Computed values

Compound; Symmetry; System; Theory; Result
LiMg2Al9Sb8Te4 (201) surface; I222, no. 23; -; r2SCAN+rVV10; E_surf 0.65 J m-2
Ra3SnSi3Se; Cm; neutral Se vacancy; r2SCAN+rVV10; M_tot(with vacancy) − M_tot(pristine) 0.00 μB
Al2TeO6; P-31m, no. 162; -; r²SCAN; "static relative permittivity εs entering the polaron model 10.9; mean LO-phonon energy ELO 94 meV"
BaMg3Sb3 (10-12) surface; P63/mmc, no. 194; -; r²SCAN; E_surf 0.31 J m-2
Co4SiP3; Pm; (011) surface, slab: large; r²SCAN; "r²SCAN adsorption energy of H2O -0.57 eV; r²SCAN adsorption energy of NH3 -1.15 eV; r²SCAN relative adsorption energy ΔΔE_ads(H2O − NH3) 0.58 eV"
LiBa3Cu5Ag (001) surface; P21/m, no. 11; -; r²SCAN; WF 2.08 eV
Mg2Ir2Zn; Immm, no. 71; -; r²SCAN; "crystal density 9.80 g cm⁻³; decomposition energy (negative if stable) 75 meV atom⁻¹; cohesive energy Ec 4.14 eV/atom; electronic DOS g(EF) 0.44 per eV per atom"
BaVO3Cl (001) surface; Pnma, no. 62; -; r²SCAN; E_vac − E_VBM 7.10 eV